* Zr3SiO8 (R-3m): SevenNet-0 (machine-learned potential) energy of formation -2.86 eV per atom
* Nb4WCN4 (P3m1): GGA-PBEsol energy of formation -0.99 eV per atom